Calculated properties

When monoclinic Ca$_{2}$AgAu$_{3}$Ge$_{2}$S$_{8}$ (No. 3) is calculated with PET-OMAD-S (machine-learned potential) (remark: doubtful: the cell and its end members may not have kept one structure), the mixing energy relative to CaAg$_{2}$GeS$_{4}$ and CaAu$_{2}$GeS$_{4}$ in the I222 structure is 5.901 meV atom⁻¹.